Simulation summary

ordered SnS1.25Te0.75 (P3m1), -1% uniaxial deformation along [1-100]; PBEsol+D3(BJ); electronic density of states near the Fermi level (within about 0.4 eV): 0.289 states/eV per atom
HfNb2AlC2 (P63/mmc); SOGGA; electronic density of states near the Fermi level (within about 0.4 eV): 0.294 states/eV per atom
Co2Ni2AlSn (Pmc21); PBEsol; electronic density of states near the Fermi level (within about 0.4 eV): 0.937 states/eV per atom; spin polarization near the Fermi level: -44.08 %; highest spin moment of any atom: 0.888 μB
W3VS6Se2 (P3m1), at 4 GPa; rVV10; electronic density of states near the Fermi level (within about 0.4 eV): 0.149 states/eV per atom; spin polarization near the Fermi level: -24.90 %; highest spin moment of any atom: 0.678 μB
BaO6 (barium ozonide) (C2/c); SOGGA; electronic density of states near the Fermi level (within about 0.4 eV): 0.709 states/eV per atom
MnSe (Cmcm), on the lattice of TiSe; LDA; electronic density of states near the Fermi level (within about 0.4 eV): 0.970 states/eV per atom; spin polarization near the Fermi level: -17.41 %; highest spin moment of any atom: 3.650 μB
FeRh2S4 (P-1), +1% uniaxial deformation along [001]; PBEsol; electronic density of states near the Fermi level (within about 0.4 eV): 0.535 states/eV per atom; highest spin moment of any atom: 1.071 μB; strain energy Es: 0.420 meV per atom; uniaxial stress σ (positive in tension): 1.177 GPa
ZrMn2Zn3 (P4/mmm); rVV10+SOC; electronic density of states near the Fermi level (within about 0.4 eV): 0.702 states/eV per atom; highest spin moment of any atom: 3.342 μB; maximum absolute m_orb over all atomic sites: 0.010 μB